DFT results

## Zn(C2H5)2 adsorbed on Mo(110) precovered with 14.3 Zn per nm², 1.12 nm² cell
rev-vdW-DF2 results
remark: this method missed its lab check on clean surfaces
adsorption energy E_ads (negative = bound): -0.64 eV